DFT results

Ni3MnCl8 in R-3m was studied in r2SCAN+U, where its volume equals 21.9 Å³ per atom.
Within r2SCAN, NbRhGe in Pnma is found to have a density of 9.66 g/cm³, an energy above competing phases of -109 meV/atom, a cohesive energy of 5.92 eV/atom and a states at Fermi level of 0.20 per eV per atom.
Within r2SCAN, KCr3O8 in C2/m is found to have a density of 3.03 g/cm³, an energy above competing phases of -37 meV/atom and a cohesive energy of 4.90 eV/atom.
Within r2SCAN+rVV10, kesterite-type Cu2ZnSiTe4 is found to have a density of 5.80 g/cm³ and a cohesive energy of 3.31 eV/atom. When Cu2ZnSiTe4 (stannite, I-42m) is measured, the density is 5.77 g/cm³ (300 K, X-ray).